Within HSE06 hybrid DFT, gallium substituting for dysprosium in Dy₂O₃ in No. 206 (on the 8a site with 6 O neighbours at a mean 2.28 Å) (remark: the carriers may be the host's own; a charge may not be stable; the host's gap may be too narrow; 4f levels left out) is found to have a transition level above valence band (+2/0) of 0.60 eV and a transition level below conduction band (+2/0) of 4.88 eV.

Within ωB97M-V/SMD//B3LYP-D4, the aqueous cleavage of the Si-H bond of SiH(SiH3)2-H (a cluster model of silicon) by HO2⁻ (keeping its O-O bond) (3 further explicit waters, etchant at 1 mol/L, associative path) (remark: this method missed its lab check) is found to have a Gibbs energy barrier at 25 °C (largest rise from the reactants or any minimum reached first) of 75.7 kJ/mol, a log10 of the Eyring rate per bond in s⁻¹ (25 °C, 1 mol/L of etchant) of -0.5 and a log10 of the second-order Eyring rate constant per bond in L mol⁻¹ s⁻¹ (25 °C, dilute limit) of -0.5.

Within r2SCAN+rVV10, tricarbonyl(trimethylenemethane)ruthenium adsorbed on a full inhibitor layer of benzotriazole (bound by benzotriazole + OH* → C6H4N3* + H2O; 2.1 per nm²) on OH-terminated amorphous SiO₂ (4.1 OH nm⁻²) (1.45 nm² cell) (remark: one patch of a glass that a learned potential made; the slab has a lower form) is found to have a shortest distance from the molecule's H to an inhibitor's N of 2.51 Å, a height of the precursor's Ru above the undisturbed layer's top heavy atom of -0.3 Å and a net Bader charge of the adsorbed molecule of -0.02 e.

the elementary step SiClI* → SiCl* + I* on the Ni-terminated (100) surface of δ-Ni₂Si (axes b < a < c) was studied in harmonic transition-state theory on r2SCAN+rVV10//rev-vdW-DF2 (remark: the same calculation in rev-vdW-DF2 missed its lab check on barriers; the saddle has no imaginary mode on a rigid slab), where its log10 of the backward rate constant in s⁻¹ (300 °C, per site at unit coverages) equals 6.7.

Within RPBE ΔSCF on r2SCAN+rVV10 geometries, a C atom (bonded to H and 2 C, and to 2 Ru of the surface) of intact adsorbed (benzene)(1,3-cyclohexadiene)ruthenium on bare Ru(0001) surface (coverage 0.99 per nm²) (remark: not checked against measurements; partly dissociated, with a bond stretched by over 18%; at best metastable, as a reacted form is lower) is found to have a core-level C 1s binding-energy shift (relative to C bonded to H, 2 C and Ru in gaseous Ru(C6H6)(chd), 1.41, 1.42 and 2.24 Å from its heavy neighbours, after adding the adsorbate-free surface's work function) of -0.64 eV.

Within r2SCAN+rVV10, the reaction SiH3CH3(g) → SiH2CH3* + H* (dissociative adsorption; SiH2CH3 goes to the Ga atom and H to the Ge atom) at the two atoms of one dimer (bare Ge and bare Ga) on clean Ge(001)-2×1 (2.56 nm² cell) (remark: this method missed its lab check on barriers; one fragment hasn't reached its own site; other bonds change too) is found to have a reverse barrier of 0.30 eV.

Within a collision-limit estimate on r2SCAN-D4//PBE0-D3(BJ) with Lindemann falloff, the gas-phase reaction Al(CH3CH(CH2)CH3)Cl2 → AlCl2 + CH3CH(CH2)CH3 (remark: not checked against measurements) is found to have a log10 of an upper bound on the rate constant in s⁻¹ (300 °C, in 100 Pa of N2) of -8.3.

SrTiO₃ (perovskite, 4 f.u.) with 1 La-for-Sr and 1 Li-for-Sr substitutions (lowest arrangement found, stress-free, space group Cm, pseudocubic axes a ≤ b ≤ c, single domain at 0 K and fixed strain) was studied in r2SCAN+rVV10 with PBEsol's Born charges and ε∞ (remark: this method missed its lab check; the cell is polar, so this may be a frozen ferroelectric's response; omits the quantum motion that keeps real SrTiO3 non-polar), where its mean static permittivity equals 57.1, its static permittivity along a equals 80.2, its static permittivity along b equals 53.4 and its static permittivity along c equals 37.6.

Within rev-vdW-DF2, the reaction cyclo[C(C)CCHCHCH]* → cyclo[CCCHCHCH]* + C* on Al/Ni-terminated NiAl(110) (remark: this method missed its lab check) is found to have an activation barrier from the adsorbed reactant of 0.94 eV.

Within HSE06 + Boltzmann transport with a constant relaxation time, orthorhombic NiTa₂Se₅ (r2SCAN structure, axes a < b < c) (remark: the same calculation in r2SCAN missed its lab check on Hall coefficients for a constant mean free path; without dispersion, so weakly bound layers or chains may lie too far apart; its Fermi surface is small, so slight doping could change this greatly; the mean Hall coefficient's sign depends on the scattering that is assumed; so anisotropic that a polycrystal's value can lie far from the mean) is found to have an ordinary weak-field Hall coefficient at 295 K (negative if electron-like) (field along a) of -68.4 ×10⁻¹⁰ m³/C, an ordinary weak-field Hall coefficient at 295 K (negative if electron-like) (field along b) of 315 ×10⁻¹⁰ m³/C, an ordinary weak-field Hall coefficient at 295 K (negative if electron-like) (field along c) of -89.5 ×10⁻¹⁰ m³/C and an ordinary weak-field Hall coefficient at 295 K (negative if electron-like) (averaged over directions) of 52.5 ×10⁻¹⁰ m³/C.

the aqueous conversion of [Si(H2SiO4)(H3SiO4)(OH)2]⁻ (tetrahedral, singlet, ligand bound by 2 O, protonated at O ×5) to [SiO(H3SiO4)2(OH)]⁻ (tetrahedral, singlet, ligand bound by 2 O, protonated at O ×6) (balanced by liquid water; ligand, in any protonation state: silicate) was studied in ωB97M-V/SMD//B3LYP-D4 with no outer waters (remark: not checked against measurements), where its standard Gibbs energy change at 25 °C equals 12.7 kJ/mol.

the transition state of the gas-phase ligand exchange Mo(N(CH3)2)4 + SiH2Cl2 → Mo(N(CH3)2)3Cl + SiH2ClN(CH3)2 (singlet path) was studied in ωB97X-D3(BJ), where its Mo-N distance (breaking bond) equals 1.99 Å, its Mo-N Mayer bond order (breaking bond) equals 0.80, its Si-Cl distance (breaking bond) equals 2.06 Å, its Si-Cl Mayer bond order (breaking bond) equals 1.06, its Mo-Cl distance (forming bond) equals 3.06 Å and its Mo-Cl Mayer bond order (forming bond) equals 0.19.

Within optB88-vdW on rev-vdW-DF2 geometries, an ordered monolayer of the amine C6H7N (R-NH2 → RNH2*, R = phenyl) on bare (0001)-oriented α-Al₂O₃ substrate (3.41 molecules per nm², 2 per cell) (remark: this kind of calculation missed its lab check; such changes were mostly too negative) is found to have a change in work function on coating (the step in the vacuum level, with no band bending) of -1.85 eV.

Within LAK + Boltzmann transport with a constant mean free path, Nb₂C in No. 164 (r2SCAN structure) (remark: the same calculation in r2SCAN missed its lab check; the lattice has imaginary phonons at 295 K in one or more functionals) is found to have an ordinary weak-field Hall coefficient at 295 K (negative if electron-like) (field along a) of -17.6 ×10⁻¹⁰ m³/C, an ordinary weak-field Hall coefficient at 295 K (negative if electron-like) (field along c) of -15.0 ×10⁻¹⁰ m³/C and an ordinary weak-field Hall coefficient at 295 K (negative if electron-like) (averaged over directions) of -16.8 ×10⁻¹⁰ m³/C.

Within ωB97X-D3(BJ), gaseous SiH2(OEt) (name: ethoxodihydridosilicon) is found to have a zero-point energy of 2.359 eV.

Within HSE06 hybrid DFT, a silicon interstitial defect in polar orthorhombic ZrO₂ (remark: a lower state may be missing; a charge may not be stable; this method missed its lab check on levels) is found to have a zero phonon line (hole capture at charge +1) of 4.29 eV, a relaxation energy (hole capture at charge +1) of 0.64 eV, an emission peak if radiative (hole capture at charge +1) of 3.65 eV and an emission width at 300 K (hole capture at charge +1) of 0.54 eV.